r2SCAN with semicore states gives a Ga atom (bonded to 5 O at 1.89 to 2.01 Å) in amorphous InGaZnO4 of low density (5.53 g/cm³) (defect-free, quenched sample 6) (remark: such values missed their lab check; a learned potential made the glass) a quadrupole coupling C_Q of ⁷¹Ga of -8.4 MHz.
LAK on r2SCAN geometries predicts that a Ga atom (bonded to 5 O; 2.39 Å from the defect) at an O vacancy holding one H (charge -1; as H on metal; the missing O was bonded to 3 Ga; nearest metals Ga at 1.8 Å, Ga at 1.9 Å, Ga at 2.4 Å, Ga at 3.3 Å and Ga at 3.6 Å) in amorphous Ga2O3 (remark: such values missed their lab check; a learned potential made the glass; metals trap two of the electrons, and in HSE06 such forms are almost never as stable as charge +1; the sign means little, as η is near 1) has a quadrupole coupling C_Q of ⁷¹Ga of 7.0 MHz.